Computed values

Q: What does hybrid DFT (HSE06) give for WS2 (P63/mmc)?
A: The calculated electronic band gap is 1.43 eV.
In experiments on WS2 (P63/mmc), the band gap is 1.4 eV (bulk, indirect).

Task: estimate the TASK result for ordered MgSe0.25Te0.75 (P3m1) (-0.5% (0001) biaxial strain).
Answer: calculated electronic band gap 4.24 eV